Computed values

We ran DD-PBE0 on a neutral Al-on-N antisite (site 1 of 3) in GaAlBN3 [Cc] (36-atom cell) and found that its calculated energy separation between the highest filled and lowest empty states is 1.762 eV.

We ran TPSS on a substitutional antimony impurity at the sulfur site (Sb_S) in rock-salt PbS (6.25% Sb-doped) and found that its calculated energy separation between the highest filled and lowest empty states is 0.000 eV.